r²SCAN predicts that the (150) surface of Mn2Co3Ni in Cmmm has a surface energy of 2.35 J/m2.
r2SCAN+rVV10 predicts that a cubic cobalt sulfarsenide(201) slab in P2_13, #198 (non-spin-polarized) has a surface energy of 1.85 J/m2.
r²SCAN predicts that an orthorhombic NiIrP6(100) slab in Pmmn, #59 has a surface energy of 1.08 J/m2.
r²SCAN predicts that the (001) surface of Ni16CuSn4PTeSe in I4mm has a surface energy of 0.30 J/m2.
r²SCAN predicts that a tetragonal SrPt2As2(102) slab in I4/mmm, #139 (remark: perhaps lowered by a distortion) has a surface energy of 0.42 J/m2.
r2SCAN+rVV10 predicts that the (001) surface of In5Te4Se4 in P2/m has a surface energy of 0.13 J/m2.
r²SCAN predicts that a monoclinic OsIrSiP7(100) slab in Pc, #7 (remark: may be polar) has a surface energy of 1.47 J/m2.
r²SCAN predicts that the (101) surface of CoNi2PtSi8 in P4/mmm (no spin) has a surface energy of 1.38 J/m2.
r2SCAN+rVV10 predicts that a monoclinic LaBr2Cl(101) slab in P2_1/m, #11 has a surface energy of 0.27 J/m2.
r²SCAN predicts that a tetragonal SmCo2Si2(001) slab in I4/mmm, #139 (different cut, spin-unpolarized) has a surface energy of 1.87 J/m2.
r²SCAN predicts that a rhombohedral Be3B2O3N2(10-11) slab in R3m, #160 (remark: may be polar) has a surface energy of 2.07 J/m2.
r²SCAN gives an orthorhombic ZnAlAsTe(120) slab in Pmn2_1, #31 a surface energy of 0.47 J/m2.
r²SCAN predicts that a tetragonal Sn2Nb2O7(110) slab in I-42d, #122 (remark: perhaps lowered by a distortion) has a surface energy of 0.50 J/m2.
r²SCAN gives the (41-50) surface of Ta6WN7 in P-6 a surface energy of 3.10 J/m2.
r²SCAN predicts that a tetragonal BaYHO2(101) slab in P4/mmm, #123 (remark: perhaps lowered by a distortion) has a surface energy of 0.66 J/m2.
GGA-PBEsol predicts that a hexagonal Ti6InGa(10-10) slab in P-6m2, #187 has a surface energy of 1.93 J/m2.